Computed values

* AlBIn₂Sb₄ (Cm, No. 8): r²SCAN minimum distance between any two atoms 2.284 angstrom
* Co₅Mn(101) surface (P4/mmm, No. 123), film thickness 7.1 Å: HSE (remark: doubtful) net magnetization 2.24 Bohr magnetons per atom
* CdSn₄Te₅ (I4/m, No. 87): PET-OMAD-S (machine-learned potential) elastic tensor component C44 10.34 GPa, Poisson's ratio (Voigt–Reuss–Hill average) 0.295, longitudinal acoustic velocity (polycrystalline average) 3.206 km s⁻¹, transverse elastic wave velocity in the polycrystal 1.730 km s⁻¹, Debye temperature (elastic) 184.8 K
* AuSbSn(001) surface (P2₁3, No. 198), film thickness 10.0 Å: r²SCAN+SOC (remark: doubtful: it includes the strain energy of another functional's geometry) surface energy 0.47 J/m²
* Ge₂SbTe₄ (P-1, No. 2), Se_{Te} (5-fold site), 1-in-20 replacement: AM05 (remark: doubtful: it includes the strain energy of another functional's geometry) energy of substitution -0.21 eV
* MgN₂V(11-20) surface (R-3m, No. 166), film thickness 8.7 Å: SCAN+rVV10 DOS within ~0.2 eV of E_F 0.231 states/eV per atom, spin polarization ratio near the Fermi energy 84.94 %, highest spin moment of any atom 1.107 μ_B
* B6C (R-3m), Zn substituting for B (next to 1 C), 1 in 48: r²SCAN+SOC energy of substitution 3.79 eV
* L10 FeNi, Cr_{Fe}, 1-in-16 replacement: GGA-PBEsol (remark: doubtful) DOS within ~0.4 eV of E_F 0.828 states/eV per atom, spin polarization ratio near the Fermi energy -26.26 %, net μ_spin per cell 44.84 μ_B, highest spin moment of any atom 2.600 μ_B
* Mg₅NiPRh₅ (C2/m, No. 12), pair arrangement: intermediate: AM05 DOS within ~0.4 eV of E_F 0.330 states/eV per atom
* Ba₂Cr₂O₈Sr (R3m, No. 160), N_{O} (site 1 of 4), 1-in-16 replacement: GGA-PBEsol DOS within ~0.4 eV of E_F 0.355 states/eV per atom, spin polarization ratio near the Fermi energy 82.33 %, net μ_spin per cell 3 μ_B, highest spin moment of any atom 0.801 μ_B
* BiIrTi₆ (Pm-3, No. 200), Ni_{Ir}, 1-in-4 replacement: PET-OMat-S (machine-learned potential) energy of substitution 1.62 eV
* Bi₃Ga₃Zr₁₀ (P-62m, No. 189): r²SCAN+D3(BJ)-ATM+SOC DOS within ~0.4 eV of E_F 0.591 states/eV per atom
* Pt2AuZn7 (P3m1), (11-20) surface, 4.3 Å film: r²SCAN surface energy 0.91 J/m²
* ZrW2MoS8 (Cm), neutral S vacancy (site 4 of 4), 24-atom cell: r²SCAN+D3(BJ) average outward relaxation of the first-neighbor shell around the defect 0.102 angstrom, largest atomic shift in the host crystal 0.182 angstrom
* In₃Pd₂ (P4/mbm, No. 127): HSE theoretical E_g 0.00 eV
* CrSi(001) surface (P4/nmm, No. 129), film thickness 10.3 Å: SCAN+rVV10 DOS within ~0.2 eV of E_F 0.532 states/eV per atom, spin polarization ratio near the Fermi energy 19.11 %, highest spin moment of any atom 3.102 μ_B
* Pt6Ni5P (Immm), (001) surface, 11.5 Å film: HSE DOS within ~0.2 eV of E_F 0.345 states/eV per atom, spin polarization ratio near the Fermi energy -20.31 %, highest spin moment of any atom 1.413 μ_B
* CuSn₂Sr, slab model of the (001) surface, thickness of about 9 Å, with substitution of the outermost Sn by Ge: optPBE-vdW DOS within ~0.2 eV of E_F 0.504 states/eV per atom
* 1T-HfTe2 (P-3m1): SOGGA DOS within ~0.4 eV of E_F 0.278 states/eV per atom
* PtInF6 (C2/m), sheet, 2 layers: r²SCAN+D3(BJ) cleaving energy 0.27 J/m²
* C₄N₃OTi₈ (R-3m, No. 166), neutral V_{Ti} (next to 3 C and 3 N), simulation box of 32 atoms: GGA-PBEsol DOS within ~0.4 eV of E_F 0.288 states/eV per atom
* AlGaSe₃ (C2/m, No. 12): GAM (remark: doubtful: it includes the strain energy of another functional's geometry) heat of formation -0.28 eV atom⁻¹
* cubic perovskite O₃SiSr, Pb_{Sr}, 1-in-8 replacement: TASK theoretical largest energy gap near the Fermi level 5.245 eV, theoretical energy gap between occupied and unoccupied states 5.245 eV
* YFe3Ni2 (P6/mmm): r²SCAN+rVV10 DOS within ~0.4 eV of E_F 0.776 states/eV per atom, spin polarization ratio near the Fermi energy -60.71 %, highest spin moment of any atom 2.807 μ_B